When GdVO₄ (space group I4₁/amd) is calculated with LAK, the mean electron mass is 1.14 m_e.